Computed values

formula; space group; case; theory; result
TaB; Cmcm; (111) surface; BEEF-vdW, on RPBE's structures; ΔE_ads of O* (DFT, BEEF-vdW) -1.63 eV
Mg3Zr5; Pmm2; (011)-oriented surface, slab: large; BEEF-vdW, on RPBE's structures; ΔE_ads of O* (DFT, BEEF-vdW) -3.49 eV
MnCo; Pm-3m; (110) surface; BEEF-vdW, on RPBE's structures; ΔE_ads of O* (DFT, BEEF-vdW) -1.05 eV
Mn2CoGa; Imm2; (001) surface; BEEF-vdW, on RPBE's structures; "ΔE_ads of O* (DFT, BEEF-vdW) -1.02 eV; ΔE_ads of N* (DFT, BEEF-vdW) -1.00 eV; BEEF-vdW adsorption energy of N relative to that of O 0.02 eV"
Sc5Sb4S; I4/mmm; (001) surface; BEEF-vdW, on RPBE's structures; ΔE_ads of O* (DFT, BEEF-vdW) -0.34 eV
Co2GaSn; Fm-3m; (110)-oriented surface; BEEF-vdW, on RPBE's structures; ΔE_ads of O* (DFT, BEEF-vdW) -0.15 eV
Co2GaGe; Fm-3m; (110)-oriented surface; BEEF-vdW, on RPBE's structures; ΔE_ads of O* (DFT, BEEF-vdW) 0.19 eV
Hf5FeSb2; I4/mcm; (100)-oriented surface; BEEF-vdW, on RPBE's structures; ΔE_ads of O* (DFT, BEEF-vdW) -3.15 eV
CaPd4Si2; P42/mnm; (211) surface, slab: large; BEEF-vdW, on RPBE's structures; ΔE_ads of O* (DFT, BEEF-vdW) -1.40 eV
Fe2Si; P-3m1; (0001)-oriented surface; BEEF-vdW, on RPBE's structures; ΔE_ads of O* (DFT, BEEF-vdW) -0.45 eV
CdI2-type PdTe2; -; (0001)-oriented surface; BEEF-vdW, on RPBE's structures; "ΔE_ads of O* (DFT, BEEF-vdW) 1.63 eV; ΔE_OOH* (BEEF-vdW) 3.97 eV; BEEF-vdW adsorption energy of O relative to that of OOH -2.34 eV"
Co21Ga2B6; Fm-3m; (111)-oriented surface; BEEF-vdW, on RPBE's structures; ΔE_ads of O* (DFT, BEEF-vdW) -0.53 eV
WC-type ZrTe; -; (21-31)-oriented surface; BEEF-vdW, on RPBE's structures; ΔE_ads of O* (DFT, BEEF-vdW) -2.88 eV